Computed values

When triclinic Al$_{2}$Si$_{4}$O$_{10}$(O$_{2}$) (space group P$\bar{1}$) is calculated with GW (G0W0@r²SCAN), the computed energy gap is 8.09 eV.